When threefold-coordinated oxygen vacancy next to two Sn atoms in polar HfO2 at Δμ(O) = −3 eV is calculated with HSE06, the trap depth of the first electron is 3.24 eV, the optical ionization energy of the first trapped electron is 4.75 eV and the binding energy (BE) is 0.471 eV.